Simulation summary

DFT-PBEsol predicts that tetragonal RbCuTiN₂ (P-4m2) ((110)-plane biaxial strain: +0.8%) has an E_strain of 1.096 meV per atom and a mean in-plane normal stress in the tension-positive convention of 1.449 GPa.

MACE-MPA-0+D3(BJ) (machine-learned potential) predicts that monoclinic Pb₃ZrTi₂O₉ (Pm) (uniaxially strained by -1% along [010]) has an E_strain of 0.542 meV per atom and a uniaxial stress σ (positive in tension) of -1.241 GPa.

Stillinger-Weber (force field) predicts that HgZn3S4 (P3m1) (+2% biaxial strain in the (10-10) plane, other dimensions held) has an E_strain of 8.803 meV per atom and a mean in-plane normal stress in the tension-positive convention of 3.149 GPa.

DFT-PBEsol predicts that InGa2N2Sb (Imm2) (+2% biaxial strain in the (001) plane, other dimensions held) (remark: doubtful) has an E_strain of 7.908 meV per atom.

DFT-PBEsol predicts that monoclinic Hf₂N₂O (C2/c) ((001)-plane biaxial strain: -3%) has an E_strain of 34.98 meV per atom and a mean in-plane normal stress in the tension-positive convention of -15.42 GPa.

rev-vdW-DF2 predicts that rhombohedral In₂S₃ (indium sulphide) (R-3c) ((10-10)-plane biaxial strain: +1%) has an E_strain of 1.428 meV per atom and a mean in-plane normal stress in the tension-positive convention of 0.992 GPa.

SevenNet-0+D3(BJ) (machine-learned potential) gives tetragonal CuInGeSe₄ (I-4) ((001) plane strained biaxially by +2%, remaining dimensions unchanged) an E_strain of 4.273 meV per atom and a mean in-plane normal stress in the tension-positive convention of 1.308 GPa.

PET-OMat-S+D3(BJ) (machine-learned potential) predicts that orthorhombic Ta₂O₅ (tantalum(V) oxide) (Pmm2) (uniaxially strained by -1.6% along [010]) has an E_strain of 2.343 meV per atom and a uniaxial stress σ (positive in tension) of -3.790 GPa.

PET-OMat-S (machine-learned potential) predicts that tetragonal GeHf₅N₈ (I-4) ((001)-plane biaxial strain: -1%) has an E_strain of 2.059 meV per atom and a mean in-plane normal stress in the tension-positive convention of -2.268 GPa.

PBE+D3(BJ) gives hexagonal ordered W₀.₅Mo₀.₅SeTe (P-6m2) ((0001) plane strained biaxially by +1.5%, remaining dimensions unchanged) an E_strain of 5.672 meV per atom and a mean in-plane normal stress in the tension-positive convention of 2.784 GPa.

SevenNet-0 (machine-learned potential) predicts that tetragonal ordered In₀.₅Al₀.₅P (P-4m2) (+1% [001] uniaxial strain, lateral dimensions fixed) has an E_strain of 0.744 meV per atom and a uniaxial stress σ (positive in tension) of 1.004 GPa.

PET-OMAD-S (machine-learned potential) predicts that orthorhombic MgAgCu (Imma) (uniaxially strained by +2% along [010]) has an E_strain of 1.843 meV per atom and a uniaxial stress σ (positive in tension) of 1.769 GPa.

PET-OMAD-S (machine-learned potential) predicts that tetragonal CoNi₃Si₈ (P4/mmm) ((001)-plane biaxial strain: +2%) has an E_strain of 6.796 meV per atom and a mean in-plane normal stress in the tension-positive convention of 4.159 GPa.

DFT (LDA) gives orthorhombic YAgSTe (Pmm2) ((001)-plane biaxial strain: -2%) an E_strain of 6.386 meV per atom and a mean in-plane normal stress in the tension-positive convention of -2.182 GPa.

PET-OMat-S (machine-learned potential) gives monoclinic Pb₆S₅Se (C2/m) ((100) plane strained biaxially by +3%, remaining dimensions unchanged) an E_strain of 16.96 meV per atom and a mean in-plane normal stress in the tension-positive convention of 3.089 GPa.

MACE-MPA-0 (machine-learned potential) gives trigonal IrCo₂ (P3m1) (uniaxially strained by +1% along [1-100]) an E_strain of 1.514 meV per atom and a uniaxial stress σ (positive in tension) of 3.880 GPa.